{"compound": "gadolinium ruthenium oxide GdRuO₄", "space_group": "P-1", "method": "r2SCAN", "density [g/cm³]": 7.27, "energy above competing phases [meV/atom]": -34, "cohesive energy [eV/atom]": 5.86}
{"compound": "indium gallium nitride InGa₅N₄", "space_group": "R3m", "method": "r2SCAN", "net magnetic moment [μB/atom]": 0.00}
{"compound": "MgHgSi2P4", "space_group": "I-4", "method": "AFQMC on cohesion (with the RPA's size correction)", "cohesive energy by AFQMC [eV per atom]": 3.55, "share of the cohesive energy that comes from correlation [%]": 48}
{"compound": "LiHg2InS4", "space_group": "I-4", "method": "r2SCAN+rVV10", "volume [Å³/atom]": 23.9}
{"compound": "CuHfTaTe5", "space_group": "C2/m", "method": "r2SCAN+rVV10", "density [g/cm³]": 7.75, "energy above competing phases [meV/atom]": 25, "cohesive energy [eV/atom]": 4.51, "states at Fermi level [per eV per atom]": 0.17}
{"compound": "chromium vanadium fluoride CrVF₈", "space_group": "Cmcm", "method": "r2SCAN+U+rVV10", "density [g/cm³]": 3.30, "energy above competing phases [meV/atom]": 30}
{"compound": "MgC", "space_group": "Pma2", "method": "r2SCAN+rVV10", "volume [Å³/atom]": 16.2}
{"compound": "Mn₁₃Pd₇Ga intermetallic", "space_group": "Imm2", "method": "r2SCAN", "density [g/cm³]": 8.21, "energy above competing phases [meV/atom]": 22, "cohesive energy [eV/atom]": 3.87, "states at Fermi level [per eV per atom]": 0.53}
{"compound": "ScMn7Co16Si8", "space_group": "Fm-3m", "method": "r2SCAN", "net magnetic moment [μB/atom]": 1.12}
{"compound": "Cu₂SiO₄", "space_group": "I-42m", "method": "r2SCAN+U", "largest atomic moment [μB]": 0.72, "magnetisation [T]": 0.00, "lead of parallel spins over the best other order [meV per magnetic atom]": -11}
{"compound": "GeSe2S", "space_group": "P21/c", "method": "HSE06", "theoretical band gap [eV]": 2.45}
{"compound": "Hg₂GeBi₄", "space_group": "P2₁/m", "method": "r2SCAN+rVV10", "volume [Å³/atom]": 31.5}
{"compound": "strontium bismuth vanadium oxide SrBiVO₅", "space_group": "P1", "method": "r2SCAN+rVV10", "theoretical least direct gap [eV]": 3.02}
{"compound": "B₃O₃N", "space_group": "Cm", "method": "r2SCAN", "volume [Å³/atom]": 10.6}
{"compound": "barium titanium telluride Ba₂Ti₂Te₅", "space_group": "P-1", "method": "r2SCAN", "theoretical least direct gap [eV]": 0.43}
{"compound": "Ba2SrWO6", "space_group": "R-3", "method": "HSE06", "theoretical least direct gap [eV]": 4.50, "theoretical band gap with spin-orbit coupling [eV]": 4.48, "density [g/cm³]": 6.76, "energy above competing phases [meV/atom]": -36}
{"compound": "lanthanum manganese nitride La₃Mn₂N₆", "space_group": "I4/mmm", "method": "PBEsol", "volume [Å³/atom]": 13.0}
{"compound": "Sr2YGaO5", "space_group": "P4/nmm", "system": "no spin", "method": "r2SCAN+U", "theoretical least direct gap [eV]": 2.88}
{"compound": "yttrium zinc oxide Y₂Zn₂O₅", "space_group": "Fdd2", "method": "r2SCAN", "density [g/cm³]": 5.39, "energy above competing phases [meV/atom]": 77, "cohesive energy [eV/atom]": 5.62}
{"compound": "MnAu₂Sn₃ intermetallic", "space_group": "P-4m2", "method": "r2SCAN", "formation energy [eV/atom]": -0.12}
{"compound": "silver gold selenide AgAu₅Se₃", "space_group": "P-3m1", "method": "r2SCAN+rVV10", "density [g/cm³]": 10.31, "energy above competing phases [meV/atom]": 134, "cohesive energy [eV/atom]": 3.32}
{"compound": "cristobalite-type phosphorus oxynitride", "space_group": "I2₁2₁2₁", "method": "diffusion Monte Carlo on cohesion (with LDA's fixed nodes)", "cohesive energy by diffusion Monte Carlo [eV per atom]": 4.92}
{"compound": "magnesium ruthenium oxide Mg₂RuO₄", "space_group": "P4₁22", "method": "r2SCAN", "density [g/cm³]": 4.69, "energy above competing phases [meV/atom]": 35, "cohesive energy [eV/atom]": 5.19}
{"compound": "MnFe3PdB4", "space_group": "P42mc", "method": "r2SCAN", "shear modulus [GPa]": 141, "Young's modulus [GPa]": 349}